Computed values

Compound, Space group, Functional, Remark, Result
TiS2, "R-3m, #166", r2SCAN+rVV10, -, calculated layer band gap 0.29 eV; calculated layer least direct gap 0.62 eV
HfP2O6Cl2, P-3m1, DFT-HSE06, "The exfoliation energy lies outside the usual range, so it may be wrong", calculated layer band gap 6.82 eV
Mg(BF4)2, C2/m, DFT-HSE06, -, calculated layer band gap 10.76 eV
ThI2Cl2, "C2/m, #12", DFT-HSE06, -, calculated layer band gap 3.74 eV
BaSbS2F, "P-1, #2", DFT-HSE06, -, calculated layer band gap 2.80 eV
LiHgI3, "Cmc21, #36", DFT-HSE06, -, calculated layer band gap 2.83 eV
SrPd2F6, "C2/m, #12", DFT-HSE06, -, calculated layer band gap 2.67 eV
LiHgAsCl6, "C2, #5", DFT-HSE06, -, calculated layer band gap 4.16 eV